Computed values

1. orthorhombic Hf₀.₅Zr₀.₅O₂ capacitor with W(001) electrodes and 6.0 excess oxygen atoms per nm², W atom (bonded to 2 O at 2.07 to 2.20 Å and 6 W at 2.52 to 3.19 Å; 2.1 Å from the defect's centre; in the electrode's outer plane that the polarization points away from) at an O vacancy (1.4 Å outside the electrode's outer plane that the polarization points away from) in a stack: r2SCAN ΔSCF (remark: atoms' shifts narrowly missed their lab check; one small model of the interface; the stack has a lower, rebuilt form; atoms move off their sites; the defect has rebonded away from its first site) XPS binding-energy shift of W 4f from the same atom's defect-free value -0.11 eV